We ran DFT-PBEsol on the Co-doped Σ7 (321)[$\bar{1}$11] symmetric tilt grain boundary of fcc Cu (substituting for Cu, 4.18 solute atoms per nm²) (remark: the solute's site lies off the boundary plane) and found that its magnetic moment of the Co solute is 1.25 μB.

We ran DFT-PBEsol on Co solute at the fcc Ir Σ3 (112)[1$\bar{1}$0] STGB (substituting for Ir, 5.52 solute atoms per nm²) and found that its magnetic moment of the Co solute is 1.41 μB.